Simulation summary

r2SCAN predicts that ZnInON (space group Pca2₁) (at 600 K) has a frequency below which heat is carried in 100 nm grains (50%) of 85 cm-1 and a frequency below which heat is carried in 100 nm grains (90%) of 180 cm-1.
r2SCAN+rVV10 gives LaAuSb (space group P63/mmc) a mean phonon frequency (La) of 107 cm-1, a mean phonon frequency (Au) of 72 cm-1 and a mean phonon frequency (Sb) of 118 cm-1.